Q: What does PBEsol give for the (101) surface plane of tetragonal NiGe4 (P4/nbm, no. 125) (5.7 Å film)?
A: The γ_surf is 0.8 J m⁻².

Task: estimate the PBEsol result for the (11-20) surface of Ta3NbC2N2 (P-6m2) (7.4 Å film).
Answer: γ_surf 3.1 J m⁻²

Task: estimate the rev-vdW-DF2 result for the (010) surface plane of orthorhombic Mg2LaPt (Cmcm, no. 63) (10.3 Å film) (remark: doubtful: it includes the strain energy of another functional's geometry).
Answer: γ_surf 1.0 J m⁻²

Q: What does r2SCAN+D3(BJ)+SOC give for the (11-20) surface of KBiSTe (R3m) (8.6 Å film) (remark: doubtful: it includes the strain energy of another functional's geometry)?
A: The γ_surf is 0.4 J m⁻².

Task: estimate the HSE06 result for the (010) surface of Mg5CdS6 (C2/m) (5.5 Å film).
Answer: γ_surf 1.1 J m⁻²

Q: What does PBEsol give for the (001) surface plane of monoclinic Y2OS2 (P21/c, no. 14) (13.4 Å film)?
A: The γ_surf is 0.9 J m⁻².

Q: What does rMS-RPBEl give for the (110) surface of YSc4 (I4/mmm) (4.7 Å film) (remark: doubtful: it includes the strain energy of another functional's geometry)?
A: The γ_surf is 1.0 J m⁻².

Task: estimate the PET-OMat-S (machine-learned potential) result for the (100) surface plane of orthorhombic AuSnSb2 (Cmmm, no. 65) (11.8 Å film).
Answer: γ_surf 0.2 J m⁻²

Q: What does PBEsol give for the (11-20) surface of Ir3Ni (P-6m2) (6.7 Å film)?
A: The γ_surf is 3.1 J m⁻².

Q: What does r2SCAN give for the (010) surface plane of monoclinic Ga2SSe2 (Cm, no. 8) (11.3 Å film)?
A: The γ_surf is 0.3 J m⁻².

Q: What does r2SCAN give for the (010) surface plane of monoclinic CuSnSbSe3 (P21/m, no. 11) (10.0 Å film) (remark: doubtful: it includes the strain energy of another functional's geometry)?
A: The γ_surf is 0.3 J m⁻².

Task: estimate the r2SCAN result for the (110) surface plane of tetragonal Cd2OSe (I-42d, no. 122) (5.9 Å film).
Answer: γ_surf 0.5 J m⁻²